zinc antimonide ZnSb2 (space group P2_1/c, #14) by r2SCAN+rVV10 → bulk over shear modulus 1.93, longitudinal sound speed 3.76 km/s, transverse sound speed 2.08 km/s, mean sound speed 2.32 km/s, Debye temperature 221 K, minimum lattice thermal conductivity 0.45 W/(m K)
Fe-Rh-Pd compound FeRh5Pd2 (space group I4/mmm, #139) by r2SCAN (remark: metallic, and in good metals electrons carry most of the heat) → bulk over shear modulus 2.24, longitudinal sound speed 5.64 km/s, transverse sound speed 2.99 km/s, mean sound speed 3.34 km/s, Debye temperature 413 K, minimum lattice thermal conductivity 1.1 W/(m K)
InSb3F18 (space group P-3c1, #165) by r2SCAN+rVV10 → bulk over shear modulus 1.51, longitudinal sound speed 3.10 km/s, transverse sound speed 1.84 km/s, mean sound speed 2.03 km/s, Debye temperature 255 K, minimum lattice thermal conductivity 0.67 W/(m K)
C13H16O (space group Cc, #9) by r2SCAN+rVV10 → bulk over shear modulus 1.90, longitudinal sound speed 4.11 km/s, transverse sound speed 2.29 km/s, mean sound speed 2.55 km/s, Debye temperature 377 K, minimum lattice thermal conductivity 1.2 W/(m K)
yttrium ruthenium antimonide YRu2Sb2 (space group I4/mmm, #139) by r2SCAN (remark: metallic, and in good metals electrons carry most of the heat) → bulk over shear modulus 2.89, longitudinal sound speed 4.71 km/s, transverse sound speed 2.29 km/s, mean sound speed 2.58 km/s, Debye temperature 278 K, minimum lattice thermal conductivity 0.68 W/(m K)
Cr-Mn-Fe compound CrMnFe2 (space group F-43m, #216) by r2SCAN (remark: metallic, and in good metals electrons carry most of the heat) → bulk over shear modulus 1.53, longitudinal sound speed 5.50 km/s, transverse sound speed 3.25 km/s, mean sound speed 3.60 km/s, Debye temperature 463 K, minimum lattice thermal conductivity 1.2 W/(m K)
Sr3Al2O5Cl2 (space group P2_12_12_1, #19) by r2SCAN → bulk over shear modulus 2.24, longitudinal sound speed 6.09 km/s, transverse sound speed 3.22 km/s, mean sound speed 3.60 km/s, Debye temperature 414 K, minimum lattice thermal conductivity 1.0 W/(m K)
La-Rh-Cu compound La8RhCu2 (space group C2/m, #12) by r2SCAN (remark: metallic, and in good metals electrons carry most of the heat) → bulk over shear modulus 3.57, longitudinal sound speed 2.87 km/s, transverse sound speed 1.29 km/s, mean sound speed 1.46 km/s, Debye temperature 141 K, minimum lattice thermal conductivity 0.32 W/(m K)
lanthanum yttrium arsenide La4YAs5 (space group I4/m, #87) by r2SCAN+rVV10 (remark: metallic, and in good metals electrons carry most of the heat) → bulk over shear modulus 1.59, longitudinal sound speed 4.77 km/s, transverse sound speed 2.79 km/s, mean sound speed 3.09 km/s, Debye temperature 302 K, minimum lattice thermal conductivity 0.62 W/(m K)
Ni-Ir compound NiIr3 (space group R-3m, #166) by r2SCAN (remark: metallic, and in good metals electrons carry most of the heat) → bulk over shear modulus 1.68, longitudinal sound speed 5.47 km/s, transverse sound speed 3.15 km/s, mean sound speed 3.50 km/s, Debye temperature 438 K, minimum lattice thermal conductivity 1.2 W/(m K)
ordered Sn0.5Ge0.5 (space group P6_3mc, #186) by r2SCAN (remark: metallic, and in good metals electrons carry most of the heat) → bulk over shear modulus 1.50, longitudinal sound speed 4.32 km/s, transverse sound speed 2.56 km/s, mean sound speed 2.84 km/s, Debye temperature 276 K, minimum lattice thermal conductivity 0.56 W/(m K)
La6N5S (space group C2/m, #12) by r2SCAN (remark: metallic, and in good metals electrons carry most of the heat) → bulk over shear modulus 2.00, longitudinal sound speed 5.47 km/s, transverse sound speed 3.00 km/s, mean sound speed 3.34 km/s, Debye temperature 368 K, minimum lattice thermal conductivity 0.87 W/(m K)
Co-Ni-Pt compound CoNiPt2 (space group P4/mmm, #123) by r2SCAN (remark: metallic, and in good metals electrons carry most of the heat) → bulk over shear modulus 2.10, longitudinal sound speed 4.83 km/s, transverse sound speed 2.61 km/s, mean sound speed 2.91 km/s, Debye temperature 366 K, minimum lattice thermal conductivity 1.0 W/(m K)
Au3NbTe4 (space group P-43m) by r2SCAN+rVV10 → bulk over shear modulus 1.81, longitudinal sound speed 2.65 km/s, transverse sound speed 1.50 km/s, mean sound speed 1.66 km/s, Debye temperature 160 K, minimum lattice thermal conductivity 0.33 W/(m K)
Ti-Fe-Ag compound Ti3Fe2Ag (space group P4/mmm, #123) by r2SCAN (remark: metallic, and in good metals electrons carry most of the heat) → bulk over shear modulus 2.17, longitudinal sound speed 5.38 km/s, transverse sound speed 2.87 km/s, mean sound speed 3.21 km/s, Debye temperature 390 K, minimum lattice thermal conductivity 1.0 W/(m K)
ScZrRhPd (space group F-43m) by r2SCAN (remark: metallic, and in good metals electrons carry most of the heat) → bulk over shear modulus 4.15, longitudinal sound speed 4.91 km/s, transverse sound speed 2.10 km/s, mean sound speed 2.37 km/s, Debye temperature 271 K, minimum lattice thermal conductivity 0.75 W/(m K)
Ba-Ir-Zn-Ga compound BaIrZnGa2 (space group P4/mmm, #123) by r2SCAN (remark: metallic, and in good metals electrons carry most of the heat) → bulk over shear modulus 1.93, longitudinal sound speed 4.28 km/s, transverse sound speed 2.37 km/s, mean sound speed 2.64 km/s, Debye temperature 277 K, minimum lattice thermal conductivity 0.62 W/(m K)
Ba-Zn-Ga-Al compound Ba2ZnGa3Al4 (space group P-4m2, #115) by r2SCAN (remark: metallic, and in good metals electrons carry most of the heat) → bulk over shear modulus 1.61, longitudinal sound speed 4.57 km/s, transverse sound speed 2.67 km/s, mean sound speed 2.96 km/s, Debye temperature 312 K, minimum lattice thermal conductivity 0.69 W/(m K)
silver nickel gallium fluoride Ag2NiGaF8 (space group P2/m, #10) by r2SCAN+U → bulk over shear modulus 3.03, longitudinal sound speed 3.49 km/s, transverse sound speed 1.67 km/s, mean sound speed 1.88 km/s, Debye temperature 236 K, minimum lattice thermal conductivity 0.67 W/(m K)
BaFe2Nb4O14 (space group P-1) by r2SCAN+U → bulk over shear modulus 1.85, longitudinal sound speed 4.36 km/s, transverse sound speed 2.44 km/s, mean sound speed 2.72 km/s, Debye temperature 315 K, minimum lattice thermal conductivity 0.78 W/(m K)
hafnium titanium arsenide HfTiAs (space group I4/mmm, #139) by r2SCAN (remark: metallic, and in good metals electrons carry most of the heat) → bulk over shear modulus 1.96, longitudinal sound speed 5.13 km/s, transverse sound speed 2.83 km/s, mean sound speed 3.15 km/s, Debye temperature 363 K, minimum lattice thermal conductivity 0.90 W/(m K)
Hf4BiAs2P (space group P-6m2) by r2SCAN (remark: metallic, and in good metals electrons carry most of the heat) → bulk over shear modulus 1.85, longitudinal sound speed 4.44 km/s, transverse sound speed 2.49 km/s, mean sound speed 2.77 km/s, Debye temperature 301 K, minimum lattice thermal conductivity 0.70 W/(m K)
magnesium platinum germanide MgPt7Ge2 (space group I4/mmm, #139) by r2SCAN (remark: metallic, and in good metals electrons carry most of the heat) → bulk over shear modulus 3.36, longitudinal sound speed 4.20 km/s, transverse sound speed 1.94 km/s, mean sound speed 2.18 km/s, Debye temperature 258 K, minimum lattice thermal conductivity 0.71 W/(m K)
Sc4Bi3 (space group I-43d) by r2SCAN+rVV10 (remark: metallic, and in good metals electrons carry most of the heat) → bulk over shear modulus 1.98, longitudinal sound speed 3.90 km/s, transverse sound speed 2.14 km/s, mean sound speed 2.39 km/s, Debye temperature 243 K, minimum lattice thermal conductivity 0.53 W/(m K)
NaFe2(SO3)2(OH)·H2O (space group P-1, #2) by r2SCAN+U+rVV10 → bulk over shear modulus 2.31, longitudinal sound speed 5.03 km/s, transverse sound speed 2.63 km/s, mean sound speed 2.95 km/s, Debye temperature 392 K, minimum lattice thermal conductivity 1.1 W/(m K)
SbAsP2 (space group Cm, #8) by r2SCAN+rVV10 → bulk over shear modulus 1.48, longitudinal sound speed 3.55 km/s, transverse sound speed 2.11 km/s, mean sound speed 2.34 km/s, Debye temperature 244 K, minimum lattice thermal conductivity 0.53 W/(m K)
C7H6Cl2O3S (space group P-1, #2) by r2SCAN+rVV10 → bulk over shear modulus 3.45, longitudinal sound speed 3.36 km/s, transverse sound speed 1.53 km/s, mean sound speed 1.73 km/s, Debye temperature 225 K, minimum lattice thermal conductivity 0.69 W/(m K)
Ta2Ni3Rh3 (space group Pmmm) by r2SCAN (remark: metallic, and in good metals electrons carry most of the heat) → bulk over shear modulus 2.07, longitudinal sound speed 5.70 km/s, transverse sound speed 3.09 km/s, mean sound speed 3.45 km/s, Debye temperature 434 K, minimum lattice thermal conductivity 1.2 W/(m K)
BaYZn3GaO7 (space group P6_3mc, #186) by r2SCAN → bulk over shear modulus 2.84, longitudinal sound speed 5.82 km/s, transverse sound speed 2.85 km/s, mean sound speed 3.20 km/s, Debye temperature 397 K, minimum lattice thermal conductivity 1.1 W/(m K)
BaNi(SeO3)2 (space group C2/c, #15) by r2SCAN+U → bulk over shear modulus 2.03, longitudinal sound speed 4.11 km/s, transverse sound speed 2.24 km/s, mean sound speed 2.50 km/s, Debye temperature 295 K, minimum lattice thermal conductivity 0.75 W/(m K)
magnesium cobalt indium boride Mg2Co5InB2 (space group P4/mbm, #127) by r2SCAN (remark: metallic, and in good metals electrons carry most of the heat) → bulk over shear modulus 1.77, longitudinal sound speed 6.03 km/s, transverse sound speed 3.42 km/s, mean sound speed 3.81 km/s, Debye temperature 502 K, minimum lattice thermal conductivity 1.4 W/(m K)
Zr-Co-Ru compound Zr2CoRu (space group P4/mmm, #123) by r2SCAN (remark: metallic, and in good metals electrons carry most of the heat) → bulk over shear modulus 2.14, longitudinal sound speed 5.58 km/s, transverse sound speed 2.99 km/s, mean sound speed 3.34 km/s, Debye temperature 387 K, minimum lattice thermal conductivity 0.97 W/(m K)